Computed values

- BaZn₃ (space group No. 59): r2SCAN+rVV10 density 5.80 g/cm^3, energy above the convex hull of competing phases 28 meV atom⁻¹, cohesive energy (E_coh) 2.03 eV per atom, total DOS at the Fermi energy 0.58 per eV per atom
- MnTa₄C₂S₄ (space group No. 10): r2SCAN+rVV10 volume per atom 15.2 Å3/atom
- Mg₆Pt (space group No. 63): DFT-r2SCAN shear modulus G 30 GPa, E-modulus 77 GPa
- KCdAs (space group No. 129): DFT-r2SCAN E_form of the lowest-energy stoichiometric antisite pair 2.69 eV